Computed values

GGA-PBEsol predicts that ZrSnPtSeS5 (space group Cm) (remark: doubtful: it includes the strain energy of another functional's geometry) has a ΔH_mix relative to ZrSnPtS6 (Cm) and ZrSnPtSe6 (Cm) of 0.630 meV per atom.